a Si dangling bond (backed by two O and one Ge) with P in place of the Si near the interface of SiO2 on Ge(001) (in the amorphous SiO₂, 1.1 Å away from interface 2) was studied in HSE06 (remark: one site in one model; shallow levels aren't counted), where its stable charge state throughout the Ge band gap equals 0.00 e.